Calculated properties

Within BEEF-vdW, ZrNb$_3$C$_2$P$_2$ in P3m1 (remark: doubtful: it includes the strain energy of another functional's geometry) is found to have a formation energy of -0.91 eV atom⁻¹.

Within r2SCAN, MoWGe$_4$ in Cmmm (under 9 GPa pressure) is found to have a lowest zone-center optical phonon frequency (negative if imaginary) of 135.6 cm^-1.

Within HSE06, Cd$_3$Ga$_2$ in P$\bar{3}$m1 is found to have a calculated band gap of 0.00 eV.

Mg3Au2Cu in Cmmm was studied in r²SCAN+rVV10, where its formation energy equals -0.40 eV atom⁻¹.